First-principles data

Calculations on the etch step (*O)SiF3 + HF(g) + NH3(g) → *OH + NH3(g) + SiF4(g) (HF breaking the last Si-O back bond, with NH3 as the proton's relay; once the site has reacted with 1 HF) on F/SiO2(0001) (α-quartz, F coverage 9.7 nm⁻²) (1.44 nm² cell) with r2SCAN+rVV10 yield an equilibrium length of the product's new O-H bond of 0.97 Å.
With r2SCAN+rVV10, we obtain for the etch step (*O)Si(OH)3 + H2O(g) + H2O(g) → *OH + H2O(g) + Si(OH)4(g) (H2O breaking the last Si-O back bond, with a second H2O as the proton's relay; once the site has reacted with 2 H2O) on amorphous Si2N2O surface with 1.7 NH2/nm², 3.4 OH/nm² and 3.4 NH/nm² (at the Si that starts bonded to O at 1.62, O at 1.62, O at 1.63 and O at 1.63 Å, whose 1.62 Å bond breaks, 1.18 nm² cell) (remark: its edge-sharing tetrahedra may be unusually reactive; one patch of a glass that a learned potential made; one site of one small amorphous model; the surface is metastable, as it has a lower form) an equilibrium length of the product's new O-H bond of 0.96 Å.